Computed values

[HSE06-D3(BJ)//r²SCAN+rVV10] bulk solid phase of PbF2 in Fm-3m, etch reaction PbF2(s) + TMEDA(g) → PbF2(TMEDA)(g) (TMEDA = tetramethylethylenediamine) (remark: only r2SCAN+rVV10 has a lab check's verdict): overall ΔE per removed atom = 1.11 eV
[r2SCAN] SiC in #186, As on Si's site at the Si core of the basal 90° Shockley partial, 4H polytype, Burgers vector 1/3⟨1-100⟩, line along ⟨11-20⟩, glide plane (0001), core structure: glide set, with the double-period reconstruction, one defect per 12.3 Å of line: nearest-neighbour distance of As in the bulk, charge state +1 = 1.92 Å, q_Löwdin(As), bulk, defect charge +1 = 1.20 e
[PBEsol] SiO2(101) (α-cristobalite, 4.9 single silanols/nm²), band of the O-H stretch of OH bonded to Si (one mode per cell) at the reacting site before the step O-SiMe3* + SiCl4 → O-SiCl3* + SiMe3Cl (earlier: SiMe3(NMe2) binds at O-H and loses NMe2 as HNMe2), 1.6 nm² surface cell (remark: such values missed their lab check in r2SCAN+rVV10): harmonic vibrational frequency = 3651 cm^-1
[HSE06 on r²SCAN geometries] amorphous 3:2:1 indium-gallium-zinc oxide, O atom (bonded to 4 In at 2.12 to 2.50 Å), no defects, quench #6 (remark: such values missed their lab check; a learned potential made the glass): oxygen-17 quadrupolar coupling C_Q = 4.10 MHz
[r2SCAN] NiGe (nickel germanide) in #62, MnP-type, b < a < c, uniaxial tension along [100], all other stress components relaxed: strain energy at 15% tensile strain = 71.8 meV atom⁻¹, strain energy at 17.5% tensile strain = 93.4 meV atom⁻¹, strain energy at 20% tensile strain = 117.1 meV atom⁻¹, strain energy at 22.5% tensile strain = 141.7 meV atom⁻¹, strain energy at 24% tensile strain = 157.1 meV atom⁻¹, strain energy at 25% tensile strain = 166.7 meV atom⁻¹
[HSE06] monoclinic ZrO2 in P21/c, Sc on Zr's site next to Ti on Zr's site, charge 0, spin 1/2, about C1 symmetry, nucleus: O with 3 Zr at 2.06 to 2.23 Å, 2.59 Å from the atom with the most spin (remark: a lower, rearranged state exists): principal component of A(¹⁷O) with the smallest absolute value = -2.27 MHz, intermediate-magnitude principal value of the ¹⁷O hyperfine tensor = -2.86 MHz, oxygen-17 hyperfine interaction tensor eigenvalue farthest from zero = -49.0 MHz, core spin-polarisation contribution to A_iso(¹⁷O) = 13.2 MHz
[HSE06] t-HfO2, Cr_i (remark: this charge state isn't settled): nearest-neighbour Cr–O distance, charge state -2 = 2.03 Å
[r²SCAN with HSE06 band edges] YAG (Y3Al5O12), Cd_Al, site 16a, first shell 6 × O at 1.92 Å on average, μi = μi(elemental) (remark: not converged with the cell's size; not checked against measurements): defect formation energy E^f for a mid-gap Fermi level = 6.39 eV, lowest-formation-energy charge state at midgap = -1 e